Computed values

With r2SCAN on r2SCAN+rVV10 geometries, we obtain for a Hf atom (bonded to 4 Cl, and to 3 O of the surface) of intact adsorbed HfCl4 on bare TiO2 anatase (101) surface (coverage 0.86 per nm²) an initial-state Bader charge of Hf (no core hole) of 2.50 e, a Bader charge of Hf with the core hole (hole charge included) of 2.54 e and a gain in QTAIM electron population of the adsorbate due to the core hole (exaggerates the charge transfer) of 0.42. Calculations on a surface Hf atom (bonded to 5 O and H, and to C of the adsorbate; 0.8 Å below the adsorbate-free surface's top heavy atom) beside intact adsorbed GaMe3 on bare monoclinic HfO2(001) (coverage 0.95 per nm²) with r2SCAN on r2SCAN+rVV10 geometries (remark: the surface is metastable, as it has a lower form) yield an initial-state Bader charge of Hf (no core hole) of 2.56 e and a Bader charge of Hf with the core hole (hole charge included) of 2.65 e. Calculations on Hf diffusion via vacancies in ZrB2 [P6/mmm] (on Zr's site, paired with a vacancy of Zr) with r2SCAN meta-GGA yield a Q_Bader(Hf), lowest-energy state of 1.72 e, a local magnetic moment on Hf in the most stable configuration of 0 Bohr magnetons, a ΔV_rel (ground state) of -4.8 Å^3, a minimum Hf-B distance in the ground state of 2.53 Å and a minimum Hf-Zr distance in the ground state of 3.16 Å. With r2SCAN meta-GGA, we obtain for Hf diffusion via vacancies in NiSi [Pnma] (on Ni's site, paired with a vacancy of Ni, axes b < a < c) a Bader charge on Hf at the saddle point of 1.47 e, a Hf magnetic moment at the saddle point of 0 Bohr magnetons, a saddle-point relaxation volume of 13.3 Å^3, a minimum Hf-Si distance at the transition state of 2.51 Å and a minimum Hf-Ni distance at the transition state of 2.64 Å.